First-principles data

compound  space group  system  theory  remark  energy of substitution [eV]
tetragonal Ba₂SnTiO₆  P4mm  chlorine on the oxygen site (next to 2 Sn), 1 out of 24  SevenNet-l3i5 (machine-learned potential)  -  3.38
rhombohedral GaAlP₂  R3m  tellurium on the phosphorus site (next to 3 Al and 1 Ga), in-plane biaxial strain of +4.5%, (0001) orientation (pseudocubic {111}), 1-in-14 substitution  PBEsol  -  0.91
Mn5Si3-type Ta₅Si₃  -  scandium on the tantalum site (8-fold site), 1 out of 20  PBEsol  -  0.22
trigonal ZrVN₂  P3̄m1  niobium on the zirconium site, -4.5% biaxial strain in the (0001) plane (indexed on the ordered cell), 1 in 9  PBEsol  -  -0.03
trigonal SnSSe  P3m1  molybdenum on the tin site (next to 6 S), 1 out of 8  r2SCAN+rVV10  -  0.28
Mn2Co21B6  Fm-3m  Fe substituting for Co (12-fold site), 1 in 21  MACE-MPA-0 (machine-learned potential)  -  -0.04
monoclinic CaSb₂  P2₁/m  germanium on the antimony site (6-fold site), 1 out of 16  PBEsol  -  0.33
monoclinic Ga₃Al₄As₇  Cm  magnesium on the gallium site (site 2 of 3), 1 out of 9  PET-OMAD-S (machine-learned potential)  -  0.31
CdSn5O6  Pmm2  F substituting for O (site 1 of 4), 1 in 12  rVV10  -  -0.78
monoclinic WMo₂S₆  Cm  bismuth on the molybdenum site (site 2 of 2), 1 out of 6  PBE+D3(BJ)  -  5.88
triclinic SnGeCSi₅  P1  aluminum on the germanium site, 1 out of 4  LDA  doubtful: it includes the strain energy of another functional's geometry  0.14
rhombohedral In₄P₂AsSb  R3m  germanium on the indium site (next to 3 P and 1 Sb), 1 out of 16  PBE  -  1.11